ScFeRhSi₂ (I-4m2) by r²SCAN -> n(Sc 3d) per atom summed over filled states 1.8, centroid of the occupied Sc 3d PDOS (E_F = 0) -2.19 eV, n(Fe 3d) per atom summed over filled states 7.0, centroid of the occupied Fe 3d PDOS (E_F = 0) -1.83 eV, n(Rh 4d) per atom summed over filled states 8.4, centroid of the occupied Rh 4d PDOS (E_F = 0) -3.58 eV
Ti₂Te (C2/m) by r²SCAN -> n(Ti 3d) per atom summed over filled states 3.0, centroid of the occupied Ti 3d PDOS (E_F = 0) -1.38 eV, n(Te 5s) per atom summed over filled states 1.7, centroid of the occupied Te 5s PDOS (E_F = 0) -12.40 eV, n(Te 5p) per atom summed over filled states 4.4, centroid of the occupied Te 5p PDOS (E_F = 0) -4.12 eV
LaAuIn₃ (I4mm) by r²SCAN -> n(La 5d) per atom summed over filled states 2.0, centroid of the occupied La 5d PDOS (E_F = 0) -2.10 eV, n(La 4f) per atom summed over filled states 0.2, centroid of the occupied La 4f PDOS (E_F = 0) -1.34 eV, n(Au 5d) per atom summed over filled states 9.5, centroid of the occupied Au 5d PDOS (E_F = 0) -5.13 eV
La₅RuBi₂ (Pnma) by r2SCAN+rVV10 -> n(La 5d) per atom summed over filled states 2.2, centroid of the occupied La 5d PDOS (E_F = 0) -1.84 eV, n(La 4f) per atom summed over filled states 0.2, centroid of the occupied La 4f PDOS (E_F = 0) -1.67 eV, n(Ru 4d) per atom summed over filled states 7.3, centroid of the occupied Ru 4d PDOS (E_F = 0) -2.19 eV
BaAu₅Ga₂ (Immm) by r²SCAN -> n(Ga 4p) per atom summed over filled states 2.5, centroid of the occupied Ga 4p PDOS (E_F = 0) -3.34 eV
Sr₂Ir₄Ge₃Sb (P-4m2) by r²SCAN -> n(Ir 5d) per atom summed over filled states 8.2, centroid of the occupied Ir 5d PDOS (E_F = 0) -2.94 eV, n(Ge 4s) per atom summed over filled states 1.5, centroid of the occupied Ge 4s PDOS (E_F = 0) -9.36 eV, n(Ge 4p) per atom summed over filled states 2.9, centroid of the occupied Ge 4p PDOS (E_F = 0) -3.96 eV
CaYPd₅As₂ (P4/mmm) by r²SCAN -> n(Y 4d) per atom summed over filled states 1.9, centroid of the occupied Y 4d PDOS (E_F = 0) -3.15 eV, n(Pd 4d) per atom summed over filled states 9.4, centroid of the occupied Pd 4d PDOS (E_F = 0) -3.20 eV, n(As 4s) per atom summed over filled states 1.5, centroid of the occupied As 4s PDOS (E_F = 0) -12.45 eV
ordered Zr₀.₂₅Ti₀.₇₅Sb (R3) by r²SCAN -> n(Sb 5p) per atom summed over filled states 3.6, centroid of the occupied Sb 5p PDOS (E_F = 0) -3.49 eV